DFT results

At the r2SCANh level, Al27Cu9SbAs17Se18 (space group #25) shows a magnetization M of 0.00 μB/atom. At the r2SCAN+rVV10 level, Ba2SiSe4 (space group #11) shows a magnetization M of 0.00 μB/atom. According to r2SCAN, CrCs2Cl4 (space group #139) (remark: the magnetic order is undecided) has a magnetization M of 0.57 μB/atom. According to r2SCAN, SrIr2 (space group Fd-3m) has a magnetization M of 0.16 μB/atom.